thermal ALD of Ru on Ru(10-15) from Ru(Me-amd)2(CO)2, then Al(CH3)3, doses: 10 Pa for 2 s then 100 Pa for 10 s, with 5 s purges, Me-amd: N,N'-dimethylacetamidinate
functional: a mean-field microkinetic model on rev-vdW-DF2 (worse than guessing on published processes)
remark: this model missed its lab check; every site acts as a step edge in the model; the precursor already loosens a ligand as it lands; the model has no sink for the precursor's carbon, so any that stays limits growth; no growth of Ru, with solid C favoured; that may be false, as this functional puts deposition too far uphill
net Ru growth per cycle (100 °C): 0.00 atoms/nm²
net Ru growth per cycle (200 °C): 0.00 atoms/nm²
net Ru growth per cycle (300 °C): 0.00 atoms/nm²
net Ru growth per cycle (400 °C): 0.00 atoms/nm²